DFT results

Q: What does HSE06 on r2SCAN geometries give for Te on As's site at the As core of the Frank partial of vacancy type in GaAs (F-43m) (Burgers vector 1/3⟨111⟩, line along ⟨110⟩, fault plane (111), lowest core structure found, one defect per 16.0 Å of line) (remark: the same calculation in r2SCAN missed its lab check in Si; includes the potential of a charged line, which depends on the cell)?
A: The binding energy to the dislocation in charge state +1 (positive = attractive) is 0.64 eV.